DFT results

Hf$_{0.5}$Zr$_{0.5}$O$_{2}$ (T phase, P42/nmc symmetry), polar-phase (111) in-plane lattice, ε$_{∥}$ = -3%, this phase in its lowest-energy epitaxial orientation, single quasirandom Hf$_{16}$Zr$_{16}$O$_{64}$ supercell by r2SCAN (remark: not checked against measurements; the tetragonal cell is distorted, and is tetragonal only on average) => ε$_{∞}$ (mean) 4.64
gaseous AlMe(dmae), name: (2-dimethylaminoethoxo)(methyl)aluminium by ωB97X-D3(BJ) => Hirshfeld partial charge on aluminum 0.25 e, Hirshfeld charge of the methyl ligand -0.23 e, Hirshfeld charge on the 2-dimethylaminoethoxo ligand -0.03 e, Hirshfeld spin population ρ$_{spin}$(Al) 0.76, spin population on the CH₃ ligand from Hirshfeld analysis 0.11, Hirshfeld spin population on the 2-dimethylaminoethoxo ligand 0.13
vacuum-separated HfO$_{2}$ (010) slab containing 6 cation planes and constructed from the antipolar orthorhombic structure (space group Pbca), 2 adsorbed H$_{2}$O per face per 50 Å² surface unit cell, indices based on a 10.0 × 5.2 × 5.0 Å unit cell by LDA on r²SCAN+rVV10 geometries (remark: not checked against measurements) => excess energy over the bulk monoclinic (P21/c) polymorph and free H$_{2}$O molecules at 0 K 124.2 meV per cation, total energy of the corresponding bulk phase relative to the bulk m-phase (P21/c) 28.9 meV per cation
a-SiO$_{2}$ (4.1 OH/nm²), RuO4 adsorbed on a full inhibitor layer of pivalic acid (bound by tBuCOOH + OH* → C5H9O2* + H2O; 2.8 per nm²), 1.45 nm² of surface per supercell by transition-state theory on HSE06-D3(BJ)//r²SCAN+rVV10 (remark: not checked against measurements; one patch of a glass that a learned potential made; the slab has a lower form; with estimated vibrations) => Arrhenius activation energy of molecular desorption at 250 °C 0.48 eV, log10 k$_{des}$ (k$_{des}$ in s⁻¹) for desorption of the intact molecule at 150 °C 9.7, log10 k$_{des}$ (k$_{des}$ in s⁻¹) for desorption of the intact molecule at 250 °C 10.8, log10 k$_{des}$ (k$_{des}$ in s⁻¹) for desorption of the intact molecule at 350 °C 11.5
CpH adsorbed on Ru/Si-terminated CsCl-type RuSi(110) by r²SCAN+rVV10//rev-vdW-DF2 (remark: the same calculation in rev-vdW-DF2 missed its lab check) => energy of adsorption (negative = exothermic) -1.52 eV, formation energy relative to CH$_{4}$(g) and H$_{2}$(g) 5.24 eV
amorphous gallium zinc oxide with an atomic Ga:Zn ratio of 1:1, O atom (bonded to 3 Ga at 1.85 to 2.01 Å), non-defective cell, melt-quench realization 2 by r²SCAN with semicore states (remark: such values missed their lab check; a learned potential made the glass) => NQCC C_Q for ¹⁷O 6.08 MHz
cubic GaAs, Al$_{i}$, in the q = +1 charge state by r²SCAN + T-matrix (remark: not checked against measurements; the defect's scattering is probably a little low; a weak resonance can come from the cell's size) => resonance frequency for phonon scattering 3.7 THz
magnesium-doped ZrO$_{2}$ in the polar Pca2_1 phase, Mg on 3.12% of cation sites with compensating V_O on 1.56% of O sites, biaxially strained (+3%) (001) film, single Zr$_{31}$MgO$_{63}$ SQS, coherent polarization reversal, O-crossing path through Pbcm (cation planes traversed) by r²SCAN+rVV10 (remark: not checked against measurements) => ferroelectric switching energy barrier 142.2 meV per formula unit, energy offset of the reversed-polarization state from the starting state, without dopant migration 0.0 meV per formula unit, spontaneous polarization P$_{s}$ (half the switched charge along c) 72.1 μC cm⁻²
Si–C scission (cluster: Si(OH)$_{3}$-CH$_{3}$, model for: low-k OSG, etchant: aq. NH$_{2}$O⁻), 3 additional explicit water molecules, 1 M etchant, associative mechanism by DLPNO-CCSD(T)/CBS//B3LYP-D4 plus ωB97M-V/SMD solvation (remark: this method missed its lab check) => complexation free energy at 25 °C (reactant complex minus separated reactants) -11.9 kJ/mol, Gibbs free energy change at 25 °C from the separated reactants to transition state 1 (Si-O bond-forming step) 27.6 kJ/mol, G(adduct intermediate) − G(separated reactants) at 25 °C 16.7 kJ/mol, free energy of the second transition state (Si–C bond breaking and hydrogen transfer) relative to the isolated reactants at 25 °C 127.0 kJ/mol, Gibbs free energy of the product complex relative to the separated reactants at 25 °C -96.5 kJ/mol
interstitial hydrogen in amorphous indium gallium zinc oxide (In:Ga:Zn = 3:1:1), simulation cell of 168 atoms, sample ID 6 by HSE06 (relaxed in HSE06) + transition-state theory with r²SCAN prefactors (remark: a learned potential made the glass; the activation energy is too high, to judge by measurements) => E$_{a}$(D) of the defect (q = +1, 100–400 °C) 1.44 eV, log10 of the diffusion pre-exponential factor D$_{0}$ in cm²/s, charge state +1, 100 to 400 °C -1.7
low-density a-InGaZnO$_{4}$ (ρ = 5.53 g/cm³), O atom (bonded to 3 In and 1 Zn; 3.80 Å from the defect) at interstitial H (charge +1; as a hydroxyl; nearest metals In at 2.6 Å, In at 2.6 Å, Zn at 2.8 Å, Ga at 3.0 Å and Ga at 3.0 Å) by HSE06 on r²SCAN geometries (remark: such values missed their lab check; a learned potential made the glass) => NQCC C_Q for ¹⁷O -1.67 MHz
aqueous equilibrium [Cu(C3H2O4)(H2O)2]⁻ + C3H2O4²⁻ ⇌ [Cu(C3H2O4)2(H2O)]³⁻ + H2O, ligand, in any protonation state: malonate by ωB97M-V/SMD//B3LYP-D4 with 12 explicit outer waters (remark: this method missed its lab check; the method's mean absolute error on like measurements is 1.8 log units) => decadic logarithm of the complexation constant at 25 °C -3.5, ΔG° of reaction at 25 °C 20.0 kJ/mol
S-for-Al substitution at the Σ3 (112)[1-10] STGB of L1_2 Al$_{3}$Sc, one impurity atom per 1.64 nm² by RPBE (remark: not checked against measurements; the cut leaves faces that lie above the crystal's plain ones) => Rice-Wang ΔW$_{sep}$ per solute, no solute migration to a better surface site after cleavage (< 0 embrittling) -1.34 eV
amorphous In-Ga-Zn oxide (In:Ga:Zn = 2:1:2), Ga atom (bonded to 4 O; 2.33 Å from the defect) at interstitial H (charge +1; as a hydroxyl; nearest metals Ga at 2.3 Å, Ga at 2.3 Å, Zn at 2.7 Å, In at 2.8 Å and Zn at 3.0 Å) by r2SCAN (remark: such values missed their lab check; a learned potential made the glass) => quadrupole interaction constant C_Q of the ⁷¹Ga nucleus -12.8 MHz, EFG asymmetry parameter η 0.50
near-interface dangling-bond defect on a Si atom bonded to three other Si atoms, in HfO$_{2}$/SiO$_{2}$ on (001) silicon, 0.6 Å into the Si from interface 4, the lower (001) face of Si against SiO2, total charge 0, reaction: Si-F + H2O → Si-OH + HF by HISS (remark: one path at one site in one model; not checked against measurements) => E(initial) w.r.t. isolated passivated site (q = 0) + gas-phase H$_{2}$O 0.38 eV, relative energy of the transition structure (zero: neutral passivated defect alone + gaseous H$_{2}$O) 1.81 eV, energy of the final configuration relative to an isolated uncharged passivated centre and one H$_{2}$O molecule in vacuum 0.72 eV
stepped Si(001)-(2×1) with rebonded SB steps, H-terminated except at the reaction site, reaction C2H2(g) → C2H2* (addition to dangling bonds; one C atom bonds to each site) at two neighbouring rebonded atoms at a step's foot (bare Si and bare Si), slab model with a 4.73 nm² lateral cell by transition-state theory on ωB97M-V//r²SCAN+rVV10 (remark: r2SCAN+rVV10 missed its lab check on barriers; a barrierless path may exist) => log10 k (s⁻¹) for barrier crossing from the adsorbed state, 400 °C 12.2, log10 k (s⁻¹) for barrier crossing from the adsorbed state, 600 °C 12.3, log10 k (s⁻¹) for barrier crossing from the adsorbed state, 800 °C 12.4, log10 k (s⁻¹) for barrier crossing from the adsorbed state, 1000 °C 12.5
amorphous indium gallium zinc oxide with an atomic ratio of In:Ga:Zn = 2:1:1, In atom (bonded to 7 O; 3.64 Å from the defect) at an O vacancy holding two H (charge 0; as two H on metals; the missing O was bonded to 3 In and 1 Zn; nearest metals In at 2.0 Å, In at 2.2 Å, In at 2.3 Å, Zn at 3.1 Å and Ga at 3.6 Å) by r2SCAN (remark: such values missed their lab check, which had only other elements; a learned potential made the glass) => ¹¹⁵In NQCC (C_Q) -101 MHz, EFG asymmetry parameter η 0.81
SiH(SiH$_{3}$)$_{2}$-H + H$_{2}$O$_{2}$ reaction (aqueous Si-H oxidation, cluster model of Si), with 3 extra water molecules treated explicitly, 1 mol L⁻¹ etchant, oxidation via a multistep mechanism by ωB97M-V/SMD//B3LYP-D4 (remark: this method missed its lab check) => Gibbs free energy barrier at 25 °C (largest rise from the reactants or any preceding minimum) 145.8 kJ/mol, log₁₀(k$_{TST}$/s⁻¹) per bond (25 °C, [etchant] = 1 M) -12.8, log_10 of the per-bond second-order Eyring rate constant (M⁻¹ s⁻¹) at 25 °C in the dilute limit -12.8
Mo(110) surface with a 1/2 ML (2×1) oxygen overlayer in threefold sites, surface O atom (bonded to 3 Mo, and to Si of the adsorbate; 0.3 Å above the adsorbate-free surface's top heavy atom) beside reacted SiH2Cl2 (split into ClH2Si (on O) and Cl (on Mo)), adsorbed at an areal density of 0.89/nm² by r²SCAN on r²SCAN+rVV10 geometries (remark: other products may be lower) => Bader charge on O in the ground state -1.45 e, q$_{Bader}$(O) with the core hole (hole charge included) -0.92 e
the gas-phase dissociative electron attachment e⁻ + IrH2Cl2 → IrH2Cl + Cl⁻ by ωB97M-V//ωB97X-D3(BJ) (remark: not checked against measurements) => reaction threshold energy from thermochemistry at 0 K -0.21 eV
Ru(acac)3 adsorbed on amorphous Si3N4 with 4.3 NH2 and 4.3 NH per nm², molecularly adsorbed at 0.43 per nm² by r²SCAN+rVV10 (remark: one small patch, and a learned potential made the glass; the surface is metastable, as it has a lower form) => d$_{min}$(O_ads···H_surf), nonbonded 2.33 Å, largest change in Ru-O bond length on adsorption 0.035 Å, largest change in C-O bond length on adsorption 0.017 Å, largest adsorption-induced change in C-C bond length -0.012 Å
substitutional Al on the Hf site paired with one oxygen vacancy at the head-to-tail 90° (011) domain wall in Pca2₁ HfO$_{2}$, a twin that exchanges b and c, by the operation (a,c,b), charge +1, defect at (0, 0, 0) and (0.25, -0.25, -0.25) of the non-polar parent's cell, 3-fold O site, one defect per 74 Å² of wall, wall moving with oxygen staying in its cation tetrahedron by HSE06 on r²SCAN+rVV10 geometries (remark: not checked against measurements; the periodic cell distorts the wall's potential step; the wall slides freely from some places; only estimated from the clean wall's barrier; uncorrected for its images' field, which can attract the wall) => overall activation energy for the domain wall to cross the defect, easier direction 0.922 eV, maximum cumulative energy rise as the domain wall passes the defect, harder direction 0.923 eV
Σ5 (310) twin boundary in B20 CoSi by PBEsol + Landauer transport (remark: the same calculation in r2SCAN missed its lab check on pure metals' clean boundaries; sensitive to the cell, as the crystal has few channels) => RA 30.0 fΩ m², electron reflection coefficient R (mean) 69.3 %, Landauer conductance per unit cross-sectional area 0.02306 ×10¹⁵ S/m²
amorphous indium gallium zinc oxide with an atomic ratio of In:Ga:Zn = 5:1:3, Zn atom (bonded to 4 O; to 5 O without the defect; 2.18 Å from the defect) at an O vacancy holding two H (charge 0; as two H on metals; the missing O was bonded to 2 In and 1 Zn; nearest metals In at 2.1 Å, In at 2.1 Å, Zn at 2.2 Å, In at 3.2 Å and Zn at 3.2 Å) by HSE06 on r²SCAN geometries (remark: such values missed their lab check; a learned potential made the glass) => electric quadrupole interaction constant C_Q(⁶⁷Zn) -25.7 MHz